First-principles data

Crystal, Symmetry, Case, Method, Remark, Summed spin population Σρ(Hf) [electrons], Summed spin population Σρ(Mg) [electrons], Summed spin population Σρ(O) [electrons], Summed spin population Σρ(Ti) [electrons]
monoclinic HfO2, P21/c, "Mg on Hf's site next to Ti on Hf's site, charge -1, spin 1/2, about C1 symmetry", PBEsol on HSE06 geometries, this charge is never the stable one, -0.03, 0.00, 1.04, 0.00